* gas-phase reaction SiH3OCH3 → SiH2OCH3 + H: CCSD(T)//PBE0-D3(BJ) (remark: not checked against measurements) reaction enthalpy ΔrH at T = 298 K 387.9 kJ mol⁻¹
* gas-phase reaction InH3 → InH + H2: ωB97M(2)//PBE0-D3(BJ) (remark: not checked against measurements) reaction enthalpy ΔHr at T = 298 K 13.1 kJ mol⁻¹
* the gas-phase reaction NH2CH2CH2NH2 → 2 CH2NH2: RPBE//PBE0-D3(BJ) (remark: not checked against measurements) reaction enthalpy ΔrH at T = 298 K 259.4 kJ mol⁻¹
* gas-phase reaction SiH3(NsBu2) + NH3 → SiH3(NH2) + HNsBu2: r2SCAN-D4//PBE0-D3(BJ) (remark: not checked against measurements) reaction enthalpy ΔHr at T = 298 K -6.4 kJ mol⁻¹
* the gas-phase reaction cyclo[C(CH2CH3)CH2CH2CH2CH2CH] → cyclo[C(CH2)CH2CH2CH2CH2CH] + CH3: ωB97M(2)//PBE0-D3(BJ) reaction enthalpy ΔrH at T = 298 K 323.1 kJ mol⁻¹
* MoO2Br2 + SiH2I2 → MoO2BrI + SiH2BrI (gas-phase ligand exchange): r2SCAN-D4//ωB97X-D3(BJ) (remark: not checked against measurements) enthalpy change of the reaction at 298 K -5.1 kJ mol⁻¹
* TiF4 + Al(CH3)3 → Ti(CH3)F3 + Al(CH3)2F (gas-phase ligand exchange): ωB97M-V//ωB97X-D3(BJ) (remark: not checked against measurements) enthalpy change of the reaction at 298 K -16.5 kJ mol⁻¹, reaction Gibbs free energy (T = 100 °C, p = 1 bar) -25.3 kJ mol⁻¹, reaction Gibbs free energy (T = 200 °C, p = 1 bar) -27.9 kJ mol⁻¹, reaction Gibbs free energy (T = 300 °C, p = 1 bar) -30.6 kJ mol⁻¹, reaction Gibbs free energy (T = 400 °C, p = 1 bar) -33.4 kJ mol⁻¹
* gas-phase reaction Ni(acac)2 → Ni(acac) + acac, acac: acetylacetonate: PBE0-D3(BJ) (remark: not checked against measurements; a ground state's spin is unsure) reaction enthalpy ΔrH at T = 298 K 360.3 kJ mol⁻¹, entropy of reaction at 298 K and 1 bar 229 J/(mol K)
* the gas-phase reaction CH3CH2CH3 → CH3CHCH3 + H: CCSD(T)//PBE0-D3(BJ) (remark: not checked against measurements) reaction enthalpy ΔrH at T = 298 K 411.4 kJ mol⁻¹
* the gas-phase ligand exchange Cu(iPr-amd) + Zn(C2H5)2 → Cu(C2H5) + Zn(iPr-amd)(C2H5), iPr-amd: N,N'-diisopropylacetamidinate: PW6B95-D3(BJ)//ωB97X-D3(BJ) (remark: not checked against measurements) enthalpy change of the reaction at 298 K -34.6 kJ mol⁻¹
* gas-phase reaction WI6 + NH3 → WI5(NH2) + HI: ωB97M(2)//PBE0-D3(BJ) (remark: not checked against measurements) reaction enthalpy ΔHr at T = 298 K 3.3 kJ mol⁻¹
* gas-phase reaction Hdmap → CH3C(CH2)OH + HN(CH3)2, Hdmap: 1-dimethylamino-2-propanol: r2SCAN+rVV10//PBE0-D3(BJ) (remark: not checked against measurements) reaction enthalpy ΔrH at T = 298 K 62.9 kJ mol⁻¹
* gas-phase reaction CHCCHCHCHO → CHCCHCHCO + H: PBE0-D3(BJ) reaction enthalpy ΔrH at T = 298 K 323.9 kJ mol⁻¹, entropy of reaction at 298 K and 1 bar 122 J/(mol K)
* the gas-phase protolysis GaF3 + N2H4 → Ga(NH2NH)F2 + HF: ωB97M-V//ωB97X-D3(BJ) enthalpy change of the reaction at 298 K 30.0 kJ mol⁻¹, reaction Gibbs free energy (T = 100 °C, p = 1 bar) 32.0 kJ mol⁻¹, reaction Gibbs free energy (T = 200 °C, p = 1 bar) 32.4 kJ mol⁻¹, reaction Gibbs free energy (T = 300 °C, p = 1 bar) 32.6 kJ mol⁻¹, reaction Gibbs free energy (T = 400 °C, p = 1 bar) 32.6 kJ mol⁻¹
* AlH(CH3)2 + SiH2I2 → AlH(CH3)I + SiH2ICH3 (gas-phase ligand exchange): PBE0-D3(BJ)//ωB97X-D3(BJ) (remark: not checked against measurements) enthalpy change of the reaction at 298 K -85.0 kJ mol⁻¹
* gas-phase reaction ZnMe(OEt) → ZnMe(OH) + C2H4: CCSD(T)//PBE0-D3(BJ) (remark: not checked against measurements) reaction enthalpy ΔHr at T = 298 K 45.8 kJ mol⁻¹